First-principles data

compound; space group; method; result
Cr2WNi9; P-3m1; OFR2; "density of states N(E) averaged over approximately E_F ± 0.4 eV 0.939 states/eV per atom; spin polarization near the Fermi level 56.46 %; maximum spin magnetic moment on a single atom 2.800 Bohr magnetons"
antiperovskite La3AlC; -; TPSS; density of states N(E) averaged over approximately E_F ± 0.4 eV 0.800 states/eV per atom
ZrTaSi; #129; r2SCAN+rVV10; density of states N(E) averaged over approximately E_F ± 0.4 eV 0.433 states/eV per atom
Nb2SO3; #6; r²SCAN; density of states N(E) averaged over approximately E_F ± 0.4 eV 0.367 states/eV per atom